Calculated properties

When a P vacancy in InP (net spin 1 μB at charge +2 and 0 μB at charge +1) is calculated with HISS (remark: one charge is never the lowest (negative U); one vibration describes it poorly; from an extrapolated curve; such barriers missed their lab check, and real ones can be far lower), the hole capture barrier from Marcus theory (initial charge state +1) is 0.04 eV.
We ran hybrid DFT (HSE06) on the C interstitial in baddeleyite-type HfO<sub>2</sub> (net spin 1 μB at charge -1 and 0 μB at charge -2, in a metastable form at charge -1) (remark: one charge is never the lowest (negative U); the host also self-traps holes; such barriers missed their lab check, and real ones can be far lower) and found that its hole capture barrier from Marcus theory (initial charge state -2) is 1.09 eV.
We ran hybrid DFT (HSE06) on the Se–Sb complex (Se<sub>Si</sub>–Sb<sub>Si</sub>) in Si (net spin 0 μB at charge +1 and 1 μB at charge 0) (remark: it has rearranged away from the named sites; such barriers missed their lab check, and real ones can be far lower) and found that its Marcus electron-capture barrier, q = +1 is 0.02 eV.
We ran hybrid DFT (HSE06) on the vacancy–Si complex (V<sub>N</sub>–Si<sub>N</sub>) in beta-Si<sub>3</sub>N<sub>4</sub> (on the N site with 3 Si neighbours at a mean 1.73 Å and the N site with 3 Si neighbours at a mean 1.74 Å, net spin 0 μB at charge +2 and 1 μB at charge +1, in a metastable form at charge +1) (remark: such barriers missed their lab check, and real ones can be far lower) and found that its Marcus electron-capture barrier, q = +2 is 1.06 eV, its classical barrier to hole trapping by the defect in charge state +1, from configuration-coordinate curves is 1.20 eV and its hole capture barrier from Marcus theory (initial charge state +1) is 0.94 eV.
When Au replacing Ga in GaP (net spin 2 μB at charge 0 and 1 μB at charge -1) is calculated with DFT (r2SCAN) (remark: the spin is unsure; such barriers missed their lab check, and real ones can be far lower), the hole capture barrier from Marcus theory (initial charge state -1) is 0.22 eV.
When In on Ga's site next to a vacancy of N in wurtzite GaN (P63mc) (net spin 0 μB at charge +3 and 1 μB at charge +2) is calculated with DD-r2SCAN (remark: such barriers missed their lab check, and real ones can be far lower), the Marcus electron-capture barrier, q = +3 is 2.01 eV, the classical barrier to hole trapping by the defect in charge state +2, from configuration-coordinate curves is 0.10 eV and the hole capture barrier from Marcus theory (initial charge state +2) is 0.10 eV.
When the O self-interstitial in bixbyite In<sub>2</sub>O<sub>3</sub> (net spin 1 μB at charge +1 and 0 μB at charge 0) is calculated with hybrid DFT (HSE06) (remark: from an extrapolated curve; such barriers missed their lab check, and real ones can be far lower), the Marcus electron-capture barrier, q = +1 is 0.01 eV.
We ran DD-r2SCAN on the vacancy–B complex (V<sub>O</sub>–B<sub>Si</sub>) in α-quartz SiO<sub>2</sub> (net spin 0 μB at charge +1 and 1 μB at charge 0, in a metastable form at charge +1) (remark: the carrier changes its orbital on the way; such barriers missed their lab check, and real ones can be far lower) and found that its Marcus electron-capture barrier, q = +1 is 0.62 eV, its classical barrier to hole trapping by the defect in charge state 0, from configuration-coordinate curves is 1.66 eV and its hole capture barrier from Marcus theory (initial charge state 0) is 0.61 eV.
When Hg replacing Ga in monoclinic Ga<sub>2</sub>O<sub>3</sub> (on the Ga site with 6 O neighbours at a mean 2.00 Å, net spin 2 μB at charge +1 and 1 μB at charge 0) is calculated with HISS (remark: such barriers missed their lab check, and real ones can be far lower), the Marcus electron-capture barrier, q = +1 is 2.30 eV.
We ran HISS on Pt replacing Hf in ordered Hf<sub>0.5</sub>Zr<sub>0.5</sub>O<sub>2</sub> (Pc, No. 7) (net spin 1 μB at charge -3 and 0 μB at charge -4) (remark: it has rearranged away from the named sites; one charge is never the lowest (negative U); one vibration describes it poorly; the host also self-traps holes; such barriers missed their lab check, and real ones can be far lower) and found that its hole capture barrier from Marcus theory (initial charge state -4) is 1.27 eV.
When a substitutional Cu dopant in Ge (net spin 2 μB at charge -1 and 1 μB at charge -2) is calculated with HISS (remark: the spin is unsure; other motions may carry the capture; such barriers missed their lab check, and real ones can be far lower), the hole capture barrier from Marcus theory (initial charge state -2) is 0.39 eV.
When S replacing O in alpha-Al<sub>2</sub>O<sub>3</sub> (net spin 0 μB at charge +4 and 1 μB at charge +3) is calculated with hybrid DFT (HSE06) (remark: it has rearranged away from the named sites; one charge is never the lowest (negative U); an unsure charge correction; the carrier changes its orbital on the way; such barriers missed their lab check, and real ones can be far lower), the Marcus electron-capture barrier, q = +4 is 0.39 eV, the classical barrier to hole trapping by the defect in charge state +3, from configuration-coordinate curves is 0.08 eV and the hole capture barrier from Marcus theory (initial charge state +3) is 0.13 eV.
When a carbon divacancy (V<sub>C</sub>–V<sub>C</sub>) in 4H-SiC (on the quasi-cubic site of C and the quasi-cubic site of C, net spin 0 μB at charge 0 and 1 μB at charge -1) is calculated with DFT (r2SCAN) (remark: such barriers missed their lab check, and real ones can be far lower), the Marcus electron-capture barrier, q = 0 is 0.04 eV and the hole capture barrier from Marcus theory (initial charge state -1) is 1.42 eV.
We ran HISS on the vacancy–Be complex (V<sub>Al</sub>–Be<sub>Al</sub>) in AlN (net spin 1 μB at charge +1 and 0 μB at charge 0, in a metastable form at charge 0) (remark: the same atoms are lower as another defect; such barriers missed their lab check, and real ones can be far lower) and found that its hole capture barrier from Marcus theory (initial charge state 0) is 0.36 eV.
We ran DFT (r2SCAN) on Hf on In's site next to a vacancy of O in InGaZnO4 (P2/m) (with its cations ordered, on the In site with 6 O neighbours at a mean 2.19 Å and the O site with 1 Ga + 3 In neighbours at a mean 2.15 Å, net spin 1 μB at charge +2 and 0 μB at charge +1, in a metastable form at charge +1) (remark: one charge is never the lowest (negative U); the pair isn't bound at some charges; from an extrapolated curve; such barriers missed their lab check, and real ones can be far lower) and found that its Marcus electron-capture barrier, q = +2 is 0.11 eV and its hole capture barrier from Marcus theory (initial charge state +1) is 0.20 eV.
We ran DFT (r2SCAN) on a vacancy of Si in HfSiO4 (I41/amd) (net spin 2 μB at charge -2 and 1 μB at charge -3) (remark: one charge is never the lowest (negative U); the spin is unsure; the carrier changes its orbital on the way; such barriers missed their lab check, and real ones can be far lower) and found that its hole capture barrier from Marcus theory (initial charge state -3) is 0.17 eV.